Within RPBE ΔSCF on r²SCAN+rVV10 geometries, a surface Cu atom (bonded to 9 Cu, and to C of the adsorbate; level with the adsorbate-free surface's top heavy atom; one of 5 alike) beside the adsorbed product of the step CCTBA → CO* + C11H10Co2O5* (CCTBA dissociates at its Co-C bond) on clean Cu(111) (coverage 1.14 per nm²) (remark: its lab check passed, but had no case like this; the product may have lower forms) is found to have a Cu 2p3/2 binding energy (referenced to the Fermi level, calibrated to one measured line) of 933.06 eV and a Cu 2p3/2 binding energy shift relative to the substrate peak of 0.25 eV.